We ran BEEF-vdW on MoW7N8 (space group Imm2, orthorhombic) (remark: doubtful: it includes the strain energy of another functional's geometry) and found that its energy of mixing from MoN and WN in the P63/mmc structure is 5.672 meV/atom.